DFT results

La4NiS7 (C2/m); r2SCAN; elastic shear modulus 25.5 GPa; modulus of elasticity 67.5 GPa; Poisson ratio 0.32; mass density 4.71 g cm⁻³; bulk modulus B 62.0 GPa; universal anisotropy index A^U 1.7
Hf3ZrBi2As2 (P3m1); r2SCAN; elastic shear modulus 59.7 GPa; modulus of elasticity 152 GPa; Poisson ratio 0.27; mass density 11 g cm⁻³; bulk modulus B 111 GPa; universal anisotropy index A^U 1.0
CaAg5In (I-4m2); r2SCAN; elastic shear modulus 20.6 GPa; modulus of elasticity 56.7 GPa; Poisson ratio 0.38; mass density 8.16 g cm⁻³; bulk modulus B 77.1 GPa; universal anisotropy index A^U 1.0
Tl3ZrF7 (R3m); r2SCAN; elastic shear modulus 9.6 GPa; modulus of elasticity 26.2 GPa; Poisson ratio 0.36; mass density 6.69 g cm⁻³; bulk modulus B 31.5 GPa; universal anisotropy index A^U 2.6
Cs2KTlF6 (Fm-3m); r2SCAN; elastic shear modulus 16.0 GPa; modulus of elasticity 41.6 GPa; Poisson ratio 0.30; mass density 4.99 g cm⁻³; bulk modulus B 35.4 GPa; universal anisotropy index A^U 1.2
MgHfZnIn (Pmmm); r2SCAN; elastic shear modulus 58.2 GPa; modulus of elasticity 143 GPa; Poisson ratio 0.23; mass density 8.29 g cm⁻³; bulk modulus B 87.0 GPa; universal anisotropy index A^U 0.29
Sr5Ge2Sb (I4/mcm); r2SCAN; elastic shear modulus 26.2 GPa; modulus of elasticity 62.8 GPa; Poisson ratio 0.20; mass density 4.34 g cm⁻³; bulk modulus B 34.2 GPa; universal anisotropy index A^U 0.18
uvarovite garnet Ca3Cr2Si3O12; r²SCAN+U; elastic shear modulus 95.5 GPa; modulus of elasticity 239 GPa; Poisson ratio 0.25; mass density 3.84 g cm⁻³; bulk modulus B 161 GPa; universal anisotropy index A^U 0.09 [observed: shear modulus 92 GPa (uvarovite, garnet, single crystal, 298 K), density 3.77 g/cm³ (uvarovite garnet, specific gravity of mineral), bulk modulus 162 GPa (uvarovite, garnet, single crystal, 298 K, adiabatic)]